We ran r2SCAN meta-GGA on Sb substituting for Ge or Si at the Si/Si0.75Ge0.25(001) interface (sheet concentration of 1.66×10¹⁴ atoms/cm²) (remark: the alloy is an ordered stand-in) and found that its substitutional impurity energy on the silicon site in the bulk region of Si0.75Ge0.25, referenced to the principal interface site is 0.04 eV, its substitutional impurity energy on the germanium site in the bulk region of Si0.75Ge0.25, referenced to the principal interface site is 0.00 eV, its substitutional impurity energy on the silicon site in the sixth atomic plane of Si0.75Ge0.25, referenced to the principal interface site is 0.04 eV, its energy difference (Si site in the 3rd atomic plane of Si0.75Ge0.25 minus main interface site) is 0.05 eV, its energy difference (Ge site in the 3rd atomic plane of Si0.75Ge0.25 minus main interface site) is 0.00 eV and its energy at the Ge site in the second atomic layer of Si0.75Ge0.25 relative to the main interface site is 0.00 eV.

We ran r2SCAN meta-GGA on Hf3Ba on a-ZrO2 (remark: a learned potential made the glass) and found that its workfunction of the detached gate metal is 2.631 eV and its unrelaxed W_sep is 2.816 J/m^2.

When I-42d AgGaS2(110) on I-42d ZnGeP2(110) is calculated with r²SCAN+rVV10 (remark: this method missed its lab check), the valence band offset (AgGaS2 relative to ZnGeP2) is -0.57 eV and the conduction band offset (AgGaS2 relative to ZnGeP2) is -0.39 eV.

When a Pm-3m CoAl(111)/P6_3/mcm Sc5Si3(0001) stack is calculated with r²SCAN+rVV10, the work of separation is 4.12 J/m^2, the minimum interfacial distance is 2.20 Å and the CPD is 0.27 eV.

Experiment gives Pd on MgO a work of adhesion of 1.34 J/m² ((100) face, solid metal particles, ultrahigh vacuum, GISAXS particle shape). We ran r²SCAN+rVV10 on Pd(001) bonded to MgO(110) (remark: this method failed a lab check: a work of adhesion's change between two substrates) and found that its work of separation is 1.89 J/m^2, its work of adhesion (capped at twice the metal surface energy) is 1.89 J/m^2 and its equilibrium contact angle is 96 deg.

We ran r²SCAN+rVV10 on a P4_2/mnm RuO2(110)/P4mm PbTiO3(100) stack (remark: this method failed a lab check: work of separation) and found that its work of separation is 1.47 J/m^2.

We ran r²SCAN with HSE06 band edges on crystalline Zr3HfN4 on a-HfO2 (remark: a learned potential made the glass; doubtful) and found that its Schottky barrier height for holes is 4.506 eV.

We ran r²SCAN+rVV10 on a Fm-3m La(111)/Pmn2_1 Cu2CdGeS4(010) stack and found that its minimum interfacial distance is 2.73 Å and its interface dipole Δ is -1.21 eV.

When the NbSe2–1L BiOI interface is calculated with r²SCAN+rVV10, the unrelaxed work of adhesion is 0.241 J/m^2, the interfacial spacing is 3.555 Å, the WF of the contact is 5.778 eV and the vacuum level change (sheet-covered minus bare surface) is -0.141 eV.

When a Cm ScAl3N4(010) [wurtzite (11-20)]/Fd-3m Ge(110) stack is calculated with r²SCAN+rVV10, the work of separation is 1.72 J/m^2, the minimum interfacial distance is 1.91 Å and the interface dipole Δ is -1.67 eV.

When Ta(110) bonded to MgTiO3(0001) is calculated with r²SCAN+rVV10, the interfacial separation is 1.52 Å.

When interfacial N_Si in the rough model of SiO2 on Si(001) (sheet concentration of 1.69×10¹⁴ atoms/cm²) is calculated with HSE06 hybrid DFT (remark: another sort of site lies lower; energies inside the oxide are probably several eV too high; a lone dopant may differ; an idealized interface; this method failed its lab check), the E(Si site, interior of Si) − E(main interface site) is 1.82 eV, the energy change on moving the impurity from the main interface site to a substitutional site in the second atomic layer of Si is 0.00 eV and the substitutional impurity energy on the silicon site in the bulk region of SiO2, referenced to the principal interface site is 13.42 eV.

When an I-42d CuGaSe2(110)/Fd-3m Ge(110) stack is calculated with r²SCAN+rVV10, the work of separation is 1.60 J/m^2, the minimum distance across the interface is 2.32 Å and the interface dipole Δ is -0.01 eV.

When a P2_1/c Bi2O3(010)/C2/c GdNbO4(010) stack is calculated with r²SCAN+rVV10, the work of separation is 0.54 J/m^2, the minimum interfacial distance is 2.19 Å and the interface dipole Δ is -0.94 eV.

We ran a dielectric-dependent hybrid + spin-orbit coupling on the interface of β-(Al0.125Ga0.875)2O3 with β-(Al0.75In0.25)2O3, strained to β-(Al0.125Ga0.875)2O3 (010) (remark: this method failed a lab check: barrier for holes) and found that its valence band offset (β-(Al0.125Ga0.875)2O3 relative to β-(Al0.75In0.25)2O3) is 0.255 eV.

We ran r²SCAN+rVV10 with HSE06 band edges on Fm-3m Ir(110) on F-43m BAs(110) (remark: this method failed a lab check: a barrier's change between two metals on one substrate) and found that its Schottky barrier height for electrons is 1.25 eV and its Schottky barrier height for holes is 0.50 eV.

We ran r²SCAN+rVV10 on a R-3 Ba2BiSbO6(0001)/Pmn2_1 Cu2CdGeS4(110) stack and found that its work of separation is 0.83 J/m^2, its minimum interfacial distance is 2.25 Å and its interface dipole Δ is -2.07 eV.

When a Cmcm Pd3Te2(110)/R-3m RbLuS2(0001) stack is calculated with r²SCAN+rVV10 (remark: this method failed a lab check: work of separation), the work of separation is 0.52 J/m^2.

When a-Sn0.9Zr0.1O2/1L MoSe2 is calculated with r2SCAN meta-GGA (remark: a learned potential made the glass; this method failed its lab check), the mass density of the insulator is 5.885 g/cc and the ε_inf (insulator) is 3.958.

When a Cmc2_1 Y3GaO6(110)/Pnma TaVO5(100) stack is calculated with r²SCAN+rVV10, the work of separation is 1.44 J/m^2, the minimum interfacial distance is 1.93 Å and the interface dipole Δ is -2.24 eV.

When RuW on a-HfO2 is calculated with r2SCAN meta-GGA (remark: a learned potential made the glass), the workfunction of the detached gate metal is 4.330 eV and the unrelaxed W_sep is 2.352 J/m^2.

We ran r2SCAN meta-GGA on H-terminated diamond(110) with an Er3Si5 overlayer and found that its areal energy density of the interface is 0.10 J/m^2.

When a P-4m2 InGaAs2(112) [zincblende (110)]/F-43m HoAuSn(110) stack is calculated with r²SCAN+rVV10, the work of separation is 1.42 J/m^2, the minimum interfacial distance is 2.65 Å and the interface dipole Δ is 0.43 eV.

When a-Al0.6P0.4O1.9/GaN is calculated with r²SCAN with hybrid band edges (remark: a learned potential made the glass; this method failed a lab check: barrier for electrons), the electron barrier height is 3.826 eV.